formula	symmetry	system	observed	functional	remark	result
Al2 S4 Zn1	I-4	-	Al2 S4 Zn1 (spinel, Fd-3m): band gap 3.42 eV	HSE06@PBE	-	computed maximum gap around the Fermi energy 4.292 eV; computed energy gap between occupied and unoccupied states 4.292 eV
Nb2MoReS8	Pmm2	neutral Mo-on-Nb antisite (site 1 of 2), 24-atom cell	-	r2SCAN+D3(BJ)	-	average outward breathing displacement of the defect's nearest neighbours -0.034 Å; maximum change in position of a host atom 0.047 Å
ordered Hf0.75Zr0.25O2	Amm2	neutral native Zr interstitial, 24-atom cell, from the pure elements	-	r²SCAN	doubtful: it includes the strain energy of another functional's geometry	ΔEf 4.03 eV
ordered NbS1.5Te0.5	Pmn2_1	ultrathin sheet, 4 layers	-	PBE+D3(BJ)	doubtful	vacuum work function 5.73 eV
O2 Zr1 (100)	Pca2_1	10.5 Å film	-	HSE06@PBE	-	ionization potential (IP) 8.54 eV
ordered Al0.25In0.75Sb	Pm-3m	-	-	r2SCAN+D4	doubtful	N(E) within ~0.4 eV of EF 0.517 states/eV per atom
Bi1 Ge1 Sb1 Te4	-	substitutional Si impurity at the Sb site in a sheet, 1 in 4	-	GGA-PBEsol	-	energy of substitution 0.64 eV
Pt4Bi5P3	R3	-	-	PET-OMat-S (machine-learned potential)	-	Hill shear modulus 36.52 GPa; Hill-averaged Young's modulus 98.01 GPa; largest normal-mode wavenumber at the simulation cell's Brillouin-zone center 288.3 cm⁻¹; ΔH_mix relative to PtP2 (Pa-3) and PtBi2 (Pa-3) 130.4 meV/atom; ν_VRH 0.342; longitudinal wave velocity of the polycrystalline aggregate 3.567 km/s
Pt5SbSi	P4/mmm	Ir substituting for Pt (11-fold site), 5% Ir	-	DFT-LDA	-	a-axis lattice constant 3.933 Å; c-axis length 7.102 Å; average distance from the impurity site to the 2 nearest atoms 2.431 Å; atomic volume change ΔΩ/Ω0 -0.183 %
S2 W1	P6_3/mmc	-	formation enthalpy -259.4 kJ/mol (hexagonal, 298 K)	LAK	doubtful: it includes the strain energy of another functional's geometry	enthalpy of formation -0.84 eV per atom
Hf1 Si1 Ta1 (110)	Fmmm	6.7 Å film	-	DFT-LDA	doubtful: it includes the strain energy of another functional's geometry	specific surface energy 2.74 J m-2
zinc blende AlP	-	neutral Al antisite on the P site, 32-atom cell, P-rich	-	GGA-PBE	-	ΔEf 5.71 eV
ordered Si0.5Ge0.5	P3m1	substitutional Al impurity at the Si site, 1 in 18	-	revTPSS	doubtful: it includes the strain energy of another functional's geometry	energy of substitution 0.30 eV
O1 Sn1	Pmn2_1	ultrathin sheet, 4 layers	O1 Sn1 (P4/nmm): electron affinity 3.8 eV (printed film about 4 nm thick, UPS)	rVV10	-	electron affinity (EA) 3.44 eV
Nb1 O4 V1	P2_1/c	neutral O monovacancy (next to 1 Nb and 2 V), 36-atom cell, from the pure elements	-	GGA-PBEsol	-	ΔEf 5.08 eV
Au1 Co1 Hf2 Sn2 (11-20)	R3m	4.4 Å film	-	MACE-MPA-0 (machine-learned potential)	-	specific surface energy 1.31 J m-2